[HSE06-D3(BJ)//r²SCAN+rVV10 with a ωB97M-V cluster correction] α-cristobalite SiO2(101) with a surface NH2 density of 4.9 nm⁻², etch step (*O)3SiF + H2O(g) → (*O)2SiF(OH) + *OH (H2O breaking the Si-O back bond), 1.63 nm² cell (remark: not checked against measurements; the surface is metastable, as it has a lower form): ΔE_ads prior to reaction (< 0 when bound) = -0.49 eV, ΔE_rxn from isolated reactants to product = -0.13 eV
[rev-vdW-DF2//r²SCAN+rVV10] 2×2 adatom structure of clean Ge(111), reaction SiHCl3(g) → SiCl3* + H* (dissociative adsorption; SiCl3 goes to the Ge rest atom and H to the Ge adatom) at an adatom and the nearest rest atom (bare Ge and bare Ge), 1.66 nm² cell (remark: not checked against measurements): adsorption energy of the reactant before it reacts (negative values mean binding) = -0.39 eV, energy of reaction, from isolated reactants to product = -0.18 eV, energy of reaction from isolated reactants to product, at the best site identified = -0.65 eV
[rev-vdW-DF2//r²SCAN+rVV10] pristine (0001) facet of β-phase Si3N4, etch step Br2(g) → Br (on 1 N and 1 Si) + Br (on 1 Si) (Br2 breaking its Br-Br bond), 1.50 nm² cell (remark: not checked against measurements; the surface is metastable, as it has a lower form): ΔE_ads prior to reaction (< 0 when bound) = -1.47 eV, ΔE_rxn from isolated reactants to product = -1.72 eV, energy change for the same dissociation from isolated reactants to the lowest-energy product found, in any bonding arrangement = -2.17 eV
[RPBE//r²SCAN+rVV10] GaN (10-10) surface, otherwise clean, reaction B(C2H5)3(g) + NH2* → NH(B(C2H5)2)* + C2H6(g) (exchange with a surface group; the two bonds swap partners) at a surface Ga atom, a neighbouring N bears H, 1.32 nm² cell (remark: not checked against measurements): adsorption energy of the reactant before it reacts (negative values mean binding) = -0.28 eV, energy change on going from the separated reactants to the separated products = -0.96 eV, pre-desorption reaction energy, from separated reactants to adsorbed products = -0.75 eV, energy of desorption of the gaseous product = -0.21 eV
[RPBE//r²SCAN+rVV10] otherwise bare β2(2×4)-reconstructed InAs(001) surface, reaction H2(g) + Cl* → H* + HCl(g) (exchange with a surface group; the molecule's H atom bonds to the surface group's Cl atom, and the rest of the molecule stays on the surface) at a surface In atom at the trench's edge, a neighbouring As bears H, 2.96 nm² cell (remark: not checked against measurements): adsorption energy of the reactant before it reacts (negative values mean binding) = 0.03 eV, energy change on going from the separated reactants to the separated products = 1.06 eV, pre-desorption reaction energy, from separated reactants to adsorbed products = 1.27 eV, energy of desorption of the gaseous product = -0.21 eV
[rev-vdW-DF2//r²SCAN+rVV10] H/Si(100)-(2×1) with one H at each end of every dimer, reaction Si-H* + B(OEt)3 → Si-B(OEt)2* + EtOH (ligand exchange on a hydrogen-ended surface), 1.18 nm² cell (remark: not checked against measurements): ΔE_ads of the pre-reaction complex (negative when bound) = -0.56 eV, final-state energy with the by-product desorbed, referenced to the isolated reactants = 0.99 eV, energy of the separated products relative to the separated reactants for the best site identified = 0.88 eV, pre-desorption reaction energy E_rxn (vs. separated reactants) = 0.65 eV, volatile by-product desorption energy = 0.34 eV
[HSE06-D3(BJ)//r²SCAN+rVV10 with a ωB97M-V cluster correction] 4H-SiC(0001):H (1 H per top Si), etch step (*C)3Si• + IF5(g) → (*C)3SiF + IF4(g) (the dangling bond taking F from IF5), 0.98 nm² cell (remark: not checked against measurements; on the hexagonally stacked one of this polytype's two terraces): ΔE_ads prior to reaction (< 0 when bound) = -0.17 eV, ΣE(isolated products) − ΣE(isolated reactants) = -2.77 eV, energy change on forming the adsorbed products from the separated reactants = -3.17 eV, desorption energy E_des of the volatile product = 0.39 eV
[HSE06-D3(BJ)//r²SCAN+rVV10] 2×1 reconstruction of the clean Ge(001) surface, reaction AsH3(g) → AsH2* + H* (dissociative adsorption; AsH2 goes to the B atom and H to the Ge atom) at the two atoms of one dimer (bare Ge and bare B), 2.56 nm² cell (remark: not checked against measurements): adsorption energy of the reactant before it reacts (negative values mean binding) = -1.14 eV, energy of reaction, from isolated reactants to product = -1.76 eV, energy of reaction from isolated reactants to product, at the best site identified = -2.12 eV
[ωB97M-V//r²SCAN+rVV10] α-AlF3(01-12) + 1 AlF3, ligand transfer F* + SOCl2 → Cl* + SOFCl, which hands Cl to the added Al atom (originally bonded to 5 F), 1.92 nm² cell (remark: not checked against measurements): ΔE_ads before reaction (negative if bound) = -1.59 eV, energy change of reaction, separated reactants to products after desorption = 0.37 eV, energy of the adsorbed product state with respect to the separated reactants = -1.12 eV, ΔE_des of the gaseous product = 1.50 eV, net reaction energy including product desorption, relative to the separated reactants, for the lowest-energy surface form found = 0.13 eV
[rev-vdW-DF2//r²SCAN+rVV10] hydroxylated α-Al2O3(0001) surface (15.3 bridging OH nm⁻²), reaction O-SiMe3* + [AlMe2(OiPr)]2 → O-Al2Me3(OiPr)2* + SiMe4 (inhibitor's displacement; following O-H* + SiMe3(NMe2) → O-SiMe3* + HNMe2; the grafted Si is bonded to one O of the surface), 1.37 nm² cell (remark: not checked against measurements): adsorption energy of the reactant before it reacts (negative values mean binding) = -0.90 eV, energy change on going from the separated reactants to the separated products = -0.85 eV, ΔE_rxn from the separated reactants to the separated products, at the most favourable site found = -1.26 eV, pre-desorption reaction energy, from separated reactants to adsorbed products = -1.29 eV, energy of desorption of the gaseous product = 0.44 eV